First-principles data

bare Ta(110), ordered monolayer of the alcohol C10H5F17O (R-OH → RO* + ½ H2, R = 1H,1H,2H,2H-perfluorodecyl), 2.61 molecules per nm², 1 per cell by optB88-vdW on rev-vdW-DF2 geometries (remark: not checked against measurements) => monolayer formation energy per molecule from the uncoated substrate and the vapor (negative values favorable) -3.36 eV
CH3CH2I* → CH2CH2I* + H* on Rh(111) with 1.3 hfac ligands per nm² preadsorbed, 1.57 nm² cell, hfac: hexafluoroacetylacetonate by rev-vdW-DF2 (remark: this method missed its lab check on clean surfaces' barriers; an adsorbed state may be short-lived; further bonds break past the saddle) => reverse barrier referenced to the products adsorbed separately 0.60 eV
w-AlN, Li–Zn defect pair (Li_Al–Zn_Al), charge -1, spin 1, about Cs symmetry, nucleus: Li with 4 N at 1.92 to 2.23 Å, part of the defect, 2.23 Å from the atom with the most spin by DD-PBE0 on HSE06 geometries => ⁷Li Fermi contact coupling A_iso -2.27 MHz, dipolar HFCC A_dip of ⁷Li (A∥ = A_iso + 2A_dip) -1.74 MHz, ⁷Li quadrupole coupling constant (QCC) 0.37 MHz, net unpaired spin inside the atomic Voronoi polyhedron 0.071 electrons
reaction Ni(Me-amd)2(g) + 3 chd(g) → Ni(s) + 3 C6H6(g) + 2 C2H4(g) + 4 HCN(g) + 6 H2(g), Me-amd: N,N'-dimethylacetamidinate, chd: 1,3-cyclohexadiene by ωB97M(2) with measured sublimation enthalpies (remark: the same calculation in ωB97M-V missed its lab check) => heat of reaction at 298 K (ΔH) 5.17 eV
In-Ga-O in the amorphous phase (In:Ga at. ratio 1:1), O atom (bonded to 2 In and 1 Ga; 3.35 Å from the defect) at an O vacancy (charge 0; the missing O was bonded to 1 In and 2 Ga; nearest metals In at 1.5 Å, Ga at 1.8 Å, Ga at 2.5 Å, Ga at 3.0 Å and Ga at 3.6 Å) by r2SCAN (remark: not checked against measurements; a learned potential made the glass; with the core hole its sign may differ) => initial-state ΔBE(O 1s) vs. the O mean in the defect-free film -0.21 eV, initial-state O 1s core-level binding energy shift relative to the same atom in the defect-free structure 0.20 eV
wurtzite GaN with Zn on 4.17% of the cation sites and Ge on 4.17% of the cation sites, stress-free, one quasi-random Ga44Zn2Ge2N48 cell, lowest unconstrained path found for polarization reversal in 48 formula units by r2SCAN+rVV10 => VTS per cation 23.18 Å^3, c/a ratio at the saddle point 1.647, calculated band gap (at the transition state) 2.02 eV
H3O⁺-mediated Hf–O bond hydrolysis in Hf(OH)F2–OHf(OH)3 (HfO2 cluster model) in aqueous solution, 3 further explicit waters, etchant at 1 mol/L, hydrolysis by LC-ωPBE-D3(BJ)/SMD//B3LYP-D4 (remark: this method missed its lab check; includes the metal's uptake of water; the metal may hold too few waters; forms with a further bridge, which can be much lower, were left out) => complexation free energy at 25 °C (reactant complex minus separated reactants) -144.2 kJ mol⁻¹, ΔGTS relative to the free reactants for Hf–O bond scission at 25 °C -75.0 kJ mol⁻¹, ΔG of the product complex vs. separated reactants (25 °C) -104.0 kJ mol⁻¹
clean Al(111) surface, C atom (in C4H10Ga; bonded to 3 H and C; one of 2 alike) of reacted GaEt3 (split into C4H10Ga (on Al) and C2H5 (on Al)), coverage 0.91 per nm² by PBEsol ΔSCF on r2SCAN+rVV10 geometries (remark: not checked against measurements; other products may be lower) => C 1s core-level shift vs. C bonded to 3 H and C in gaseous TEGa (adsorbate-free surface work function added) -1.51 eV
amorphous Ga2O3, Ga atom (bonded to 5 O at 1.83 to 2.29 Å), defect-free, quenched sample 7 by HSE06 on r2SCAN geometries (remark: such values missed their lab check; a learned potential made the glass) => ⁷¹Ga QCC (C_Q) 19.0 MHz
Si(100)-(2×1), with one H on each dimer atom, etch step (*Si)2(*SiH)SiCl + Cl(g) → (*Si)(*SiH)SiCl2 + *Si• (Cl• breaking the Si-Si back bond), 1.18 nm² cell by HSE06-D3(BJ)//r2SCAN+rVV10 with a CCSD(T) cluster correction (remark: not checked against measurements; without the halogen atom's spin-orbit coupling) => ΔE_rxn (separated reactants → product) -1.40 eV
the aqueous oxidation of the Si-Si bond of Si(OH)F-Si on an edge of a ten-atom cage cut from silicon and capped with H, as on a (100) face (a cluster model of silicon) by H2O2 with F⁻, 3 further explicit waters, etchant at 1 mol/L, its parts already together, multistep oxidation by ωB97M-V/C-PCM//B3LYP-D4 (remark: this method missed its lab check) => complexation free energy at 25 °C (reactant complex minus separated reactants) 10.4 kJ mol⁻¹, ΔG_TS1 vs. isolated reactants (Si–O bond making plus 2 H transfers, T = 25 °C) 33.8 kJ mol⁻¹, ΔG(INT) vs. separated reactants (adduct, 25 °C) 10.5 kJ mol⁻¹, relative Gibbs energy of TS2 at 25 °C (forming Si–O, breaking Si–Si and O–O, 3 H transfers, separated reactants = 0) 32.3 kJ mol⁻¹, ΔG of the product complex vs. separated reactants (25 °C) -509.2 kJ mol⁻¹
interstitial H near the interface of Al2O3 on 4H-SiC(0001), 2.5 Å into the 4H-SiC from interface 2, the C face, (000-1), of 4H-SiC against Al2O3, bonded to 1 C + 1 Si at charge +1, bonded to 1 C at charge -1 by HISS (remark: one site in one model; the same calculation in HSE06 missed its lab check) => U_eff = E(q+1) + E(q−1) − 2E(q) at q = 0 -0.18 eV
the aqueous cleavage of the Si-C bond of Si(OH)3-CH3 (a cluster model of a low-k organosilicate) by HF, 6 further explicit waters, etchant at 1 mol/L, associative path by r2SCAN-D4/SMD//B3LYP-D4 (remark: this method missed its lab check) => activation free energy at 25 °C (largest rise from the reactants or any earlier minimum) 150.5 kJ mol⁻¹, log10 k (Eyring, per bond, k in s⁻¹, 25 °C, 1 M etchant) -13.6
an extra Ir atom in amorphous AlN, charge +1, mean over cells by DD-PBE0 on r2SCAN geometries (remark: not checked against measurements; a learned potential made the glass; a lower path may be missing; an electronic state is unsure) => Em for migration 10 Å away from the lowest-energy site 3.68 eV
reaction Ir(EtCp)(chd)* → Ir(cyclo[CH2CHCHCHCHCH])(EtCp)* + H* on Ir(211) precovered with 7.7 O per nm², 1.82 nm² cell, chd: 1,3-cyclohexadiene by RPBE//rev-vdW-DF2 (remark: an adsorbate's ring lies on the surface, and has nearly left its metal; a lower path may have been missed; the reactant is unbound in this method, so this means little) => reaction barrier measured from the adsorbed reactant 0.19 eV
hydroxylated monoclinic HfO2(-111) (2.3 terminal and 2.3 bridging OH per nm²) with 0.8 HCl per nm² added, recoil ejection of Cl from the surface, kick along the outward normal to the Cl atom, which has 1 Cl-Hf bond to the surface and is outermost, 1.31 nm² cell at 0 K by r2SCAN molecular dynamics (remark: not checked against measurements) => residual outward Ek of escaped Cl (est., E_recoil = 6.45 eV) 0.44 eV, residual outward Ek of escaped Cl (est., E_recoil = 7.993 eV) 1.97 eV
tetragonal P42/nmc ZrO2 with Ga and V substituting 9.38% and 9.38% of the cations, respectively, stress-free, one quasi-random Zr26Ga3V3O64 cell by PBEsol (remark: the same calculation in r2SCAN+rVV10 missed its lab check; the tetragonal cell is distorted, and is tetragonal only on average; functionals disagree widely) => mean static k value at fixed strain 34.6, smallest principal static relative permittivity, strain-clamped 20.2, middle principal static relative permittivity at fixed strain 34.2, largest principal static εr at constant strain 49.4
the gas-phase abstraction Si(CH3)4 + Br → Si(CH2)(CH3)3 + HBr by ωB97M-V//ωB97X-D3(BJ) => molar reaction enthalpy ΔrH at T = 298 K 66.7 kJ mol⁻¹, Gibbs free energy of the products relative to the reactants at 100 °C and 1 bar 45.8 kJ mol⁻¹, Gibbs free energy of the products relative to the reactants at 200 °C and 1 bar 40.4 kJ mol⁻¹, Gibbs free energy of the products relative to the reactants at 300 °C and 1 bar 34.9 kJ mol⁻¹, Gibbs free energy of the products relative to the reactants at 400 °C and 1 bar 29.5 kJ mol⁻¹
the aqueous cleavage of the Si-N bond of Si(NH2)3-N(CH3)SiH3 (a cluster model of SiCN) by HF with H3O⁺, 3 further explicit waters, etchant at 1 mol/L, its parts already together, associative path by PBE0-D3(BJ)/SMD//B3LYP-D4 (remark: this method missed its lab check; in ωB97M-V/SMD it lies below a neighboring minimum, so is no barrier from that side) => Gibbs energy change from the isolated reactants to the fifth transition state (H transfer) at 25 °C -121.8 kJ mol⁻¹
bare Pt(111) surface, ordered monolayer of the phosphonic acid C12H27O3P (R-PO(OH)2 → RPO3* + H2, R = dodecyl), 4.28 molecules per nm², 2 per cell by BEEF-vdW on rev-vdW-DF2 geometries (remark: this kind of calculation missed its lab check; such changes were mostly too negative) => coating-induced work function change -1.33 eV
NZr (Fm-3m), rhodium impurity atoms dissolved, rich limits set by the pure elements or spontaneous vacancies, ignoring other compounds by optB86b-vdW on r2SCAN geometries (remark: not checked against measurements) => equilibrium Ea for interstitial diffusion from the ground-state site, Zr-rich 5.99 eV, equilibrium Ea for interstitial diffusion from the ground-state site, N-rich 6.95 eV
Al3Ni2 (P-3m1), Sc diffusing by the vacancy mechanism, on Al's site, paired with a vacancy of Al, rich limits set by the pure elements or spontaneous vacancies, ignoring other compounds by PBEsol on r2SCAN geometries (remark: the same calculation in r2SCAN missed its lab check; an upper bound; diffusion in real samples may be far faster) => activation energy of diffusion with equilibrium vacancies, Ni-rich 2.61 eV, activation energy of diffusion with equilibrium vacancies, Al-rich 3.64 eV
amorphous indium gallium zinc oxide with an atomic ratio of In:Ga:Zn = 3:2:1, O atom (bonded to 2 In and 1 Ga; 2.87 Å from the defect) at interstitial H (charge -1; as H on metal; nearest metals In at 1.9 Å, In at 1.9 Å, Zn at 2.3 Å, In at 2.7 Å and Ga at 3.3 Å) by HSE06 on r2SCAN geometries (remark: such values missed their lab check; a learned potential made the glass; usually not the lowest form at this charge) => ¹⁷O C_Q 5.06 MHz
the gas-phase silylation Ir(acac)(cod) + SiH2Cl2 → Ir(SiHCl2)(cod) + Hacac, Hacac: acetylacetone (enol), acac: acetylacetonate, cod: 1,5-cyclooctadiene by transition-state theory with Eckart tunneling on PBE0-D3(BJ)//ωB97X-D3(BJ) (remark: not checked against measurements) => log10 k at 100 °C (high-pressure limit, k in cm³ molecule⁻¹ s⁻¹) -20.2, log10 k at 200 °C (high-pressure limit, k in cm³ molecule⁻¹ s⁻¹) -18.1, log10 k at 300 °C (high-pressure limit, k in cm³ molecule⁻¹ s⁻¹) -17.4, log10 k at 400 °C (high-pressure limit, k in cm³ molecule⁻¹ s⁻¹) -17.0